Formula & Space group & Case & Method & Remark & Result \\
\hline
barium tin titanium oxide Ba2SnTiO6 & Fm-3m & uniaxial strain ∥ [001]: +2%, transverse dimensions constant & rigid-ion Morse (force field) & - & strain energy per atom 3.732 meV per atom; stress along the uniaxial loading direction (positive for tension) 4.303 GPa \\
ordered Ga0.75Al0.25N & Pm & ε_biax = -1% in the (001) plane & GFN1-xTB (tight binding) & - & strain energy per atom 1.603 meV per atom; average in-plane stress (tensile positive) -2.046 GPa \\
gallium monosulfide & - & isolated sheet, under an in-plane biaxial strain of +1.5% & CHGNet 0.3.0 (machine-learned potential) & - & strain energy per atom 2.305 meV per atom; average in-plane stress σ2D (+ tensile, − compressive) 0.781 N/m \\
C1 N2 Ti2 V1 & C2/m & (100)-plane biaxial strain: -1.5%, cell clamped out of plane & GFN1-xTB (tight binding) & - & strain energy per atom 6.126 meV per atom; average in-plane stress (tensile positive) -8.749 GPa \\
C2 Mn6 Si1 Sn1 & P4/mmm & ε_biax = +2.4% in the (001) plane & PET-OMat-S (machine-learned potential) & - & strain energy per atom 11.71 meV per atom; average in-plane stress (tensile positive) 6.027 GPa \\
lithium nickel manganese oxide Li2NiMn3O8 & R-3m & ε_biax = -1% in the (0001) plane & DFT (r2SCAN) & not the ground state; doubtful: it includes the strain energy of another functional's geometry & strain energy per atom -1.909 meV per atom \\
strontium zirconium trioxide & Imma & ε_biax = -0.8% in the (001) plane & rigid-ion Morse (force field) & - & strain energy per atom 1.674 meV per atom; average in-plane stress (tensile positive) -2.402 GPa \\
Al1 Ga1 In2 Mg2 O8 & Pm & uniaxial [001] strain of +2% & DFT (PBE) & - & strain energy per atom 2.380 meV per atom; stress along the uniaxial loading direction (positive for tension) 3.389 GPa \\
w-BN & P63mc & -2% biaxial strain in the (11-20) plane & non-SCC DFTB (tight binding) & - & strain energy per atom 12.37 meV per atom; average in-plane stress (tensile positive) -16.41 GPa \\
magnesium metaniobate & P-421m & uniaxial strain ∥ [110]: +2.25%, transverse dimensions constant & DFT (PBE) & - & strain energy per atom 6.120 meV per atom; stress along the uniaxial loading direction (positive for tension) 7.646 GPa \\
HfZrNb2O8 & Amm2 & -2% biaxial strain in the (001) plane & PET-MAD-S 1.6 (machine-learned potential) & - & strain energy per atom 15.84 meV per atom; average in-plane stress (tensile positive) -12.03 GPa \\
4H-stannic selenide & P63mc & (0001)-plane biaxial strain: -4.5%, cell clamped out of plane & MACE-MPA-0+D3(BJ) (machine-learned potential) & - & strain energy per atom 44.42 meV per atom; average in-plane stress (tensile positive) -6.785 GPa \\
S1 Te1 Ti1 & - & isolated sheet, uniaxially strained by +2% along a shortest lattice vector & PET-OMat-S (machine-learned potential) & - & strain energy per atom 1.957 meV per atom; uniaxial stress (tension positive) 0.868 N/m \\
ordered MoS0.5Se1.5 & P-3m1 & ε_biax = +1.6% in the (0001) plane & PET-OMat-S+D3(BJ) (machine-learned potential) & - & strain energy per atom 6.738 meV per atom; average in-plane stress (tensile positive) 3.453 GPa \\
zirconium iron germanide Zr2Fe3Ge & P63/mmc & uniaxial [0001] strain of +3% & SevenNet-0 (machine-learned potential) & - & strain energy per atom 6.427 meV per atom; stress along the uniaxial loading direction (positive for tension) 4.595 GPa \\
Mo4SSe6Te & Pm & +3% uniaxial strain along [010] & SevenNet-l3i5+D3(BJ) (machine-learned potential) & - & strain energy per atom 5.388 meV per atom; stress along the uniaxial loading direction (positive for tension) 2.781 GPa \\
Fe-Pt-Ni compound FePtNi2 & R-3m & uniaxial [0001] strain of -1% & EAM (force field) & - & strain energy per atom 0.799 meV per atom; stress along the uniaxial loading direction (positive for tension) -2.149 GPa \\
cobalt indium antimonide Co2InSb & P21 & uniaxial strain ∥ [001]: +1.5%, transverse dimensions constant & PET-MAD-S 1.6 (machine-learned potential) & - & strain energy per atom 1.757 meV per atom; stress along the uniaxial loading direction (positive for tension) 2.403 GPa \\
CoZnO2 & Cm & -2% biaxial strain in the (001) plane & rigid-ion Morse (force field) & - & strain energy per atom 4.880 meV per atom; average in-plane stress (tensile positive) -3.376 GPa \\
monoclinic InGaO3 & C2/m & +3% biaxial strain in the (010) plane & PET-OMat-S (machine-learned potential) & - & strain energy per atom 17.04 meV per atom; average in-plane stress (tensile positive) 6.866 GPa \\
CsSnClIBr & P4/mmm & +2.4% uniaxial strain along [100], other dimensions held & DFT (PBE) & doubtful & strain energy per atom 2.643 meV per atom \\
ordered W0.5Mo0.5 & Pmm2 & uniaxial [010] strain of -1.2% & PET-OMAD-S (machine-learned potential) & - & strain energy per atom 1.944 meV per atom; stress along the uniaxial loading direction (positive for tension) -3.355 GPa \\
magnesium iron oxide MgFeO2 & R-3m & (0001)-plane biaxial strain: +1.6%, cell clamped out of plane & PET-OMat-S (machine-learned potential) & - & strain energy per atom 5.444 meV per atom; average in-plane stress (tensile positive) 5.306 GPa \\
Bi3 Sb1 Te6 & Cm & (100)-plane biaxial strain: +2%, cell clamped out of plane & PBE+D3(BJ) & - & strain energy per atom 7.421 meV per atom; average in-plane stress (tensile positive) 1.724 GPa \\
Ge1 Si5 W3 & Cm & uniaxial strain ∥ [010]: +3%, transverse dimensions constant & DFT (LDA) & - & strain energy per atom 17.34 meV per atom; stress along the uniaxial loading direction (positive for tension) 13.25 GPa \\
ordered Ge0.25Si0.75 & Pmc21 & sheared by +4.5% between the [001] and [100] axes & DFT (PBEsol) & - & strain energy per atom 5.970 meV per atom; stress in shear 2.057 GPa \\
chromium diantimonide & Fdd2 & (010)-plane biaxial strain: +3%, cell clamped out of plane & DFT (PBE) & doubtful & strain energy per atom 20.06 meV per atom \\
Cd6 S1 Se2 Te3 & Cm & ε_biax = -0.75% in the (001) plane & DFT (PBE) & - & strain energy per atom 0.650 meV per atom; average in-plane stress (tensile positive) -0.414 GPa \\
TaWAs2 & Pmm2 & -3.6% biaxial strain in the (100) plane & PET-OMat-S (machine-learned potential) & - & strain energy per atom 47.13 meV per atom; average in-plane stress (tensile positive) -12.08 GPa \\
Br3 Cl3 Cs2 Sn2 & P4mm & ε_biax = +0.8% in the (110) plane & DFT (PBEsol) & doubtful & strain energy per atom 0.364 meV per atom \\
ordered Zr0.5Ti0.5Si & Pmn21 & uniaxial [100] strain of -1.5% & PET-OMat-S (machine-learned potential) & - & strain energy per atom 1.820 meV per atom; stress along the uniaxial loading direction (positive for tension) -2.403 GPa \\
gallium aluminum antimonide Ga6AlSb7 & R3m & uniaxial [0001] strain of +0.8% & PET-OMat-S (machine-learned potential) & - & strain energy per atom 0.496 meV per atom; stress along the uniaxial loading direction (positive for tension) 0.685 GPa \\